Computed values

Calculations on ordered Al2Te0.5S2.5 (space group Imm2, no. 44) with hybrid DFT (HSE06) yield a ΔE_mix vs. I41md Al2S3 and I41md Al2Te3 of -11.48 meV atom⁻¹.